Calculated properties

We ran r²SCAN on the (210) face of TiPtSi in Pnma and found that its work function is 4.63 eV.
We ran r²SCAN on the (201) face of Cr2Rh5 in C2/c and found that its work function is 4.86 eV.